orthorhombic LiCrTcO4 [Cmc21], transition: Néel by r²SCAN+U fit to orders, Monte Carlo → Néel temperature from energy mapping 80 K
orthorhombic MgFeCl4 [Fdd2], transition: Néel by r²SCAN+U fit to orders, Monte Carlo → Néel temperature from energy mapping 18 K